Compound  Symmetry  Method  Bulk modulus B [GPa]
CoPdSn4  P4/mmm, #123  r²SCAN  88
Ni5Se8Zn  F-43m, #216  r²SCAN  82
Rh3ZnGa2  P4/mmm  r²SCAN  208
BiLi6O6Rb  R-3m, #166  r²SCAN  89